Calculated properties

* monoclinic Al8Hf3Sc (Cm), cadmium substitutional on aluminum (Cd_Al) (site 2 of 4), 1/24 substitution: GGA-PBEsol density of states within about 0.4 eV of the Fermi level 0.382 states/eV per atom
* monoclinic In2O7Si2 (C2/m), iron substitutional on silicon (Fe_Si), 1/8 substitution: GGA-PBEsol substitution energy 6.20 eV